{"formula": "BeCd4SSe4", "sg": "Imm2", "xc": "PET-OMat-S (machine-learned potential)", "remark": "without LO-TO splitting", "highest zone-center phonon [cm⁻¹]": 456}
{"formula": "Cu₅In", "sg": "C2/m, No. 12", "xc": "r²SCAN", "shortest distance from Cu to its first shell of neighbours [Å]": 2.545, "longest distance from Cu to its first shell of neighbours [Å]": 2.880}
{"formula": "NbCoSi", "sg": "F4̄3m, No. 216", "case": "uniaxial strain ε = +3% along [111]", "xc": "GGA-PBEsol", "energy relative to the unstrained cell [meV/atom]": 10.72, "uniaxial stress, positive in tension [GPa]": 8.081}
{"formula": "SnHgBe₂Te₄", "sg": "P3m1, No. 156", "xc": "PET-MAD-S 1.6 (machine-learned potential)", "formation energy [eV per atom]": -0.22}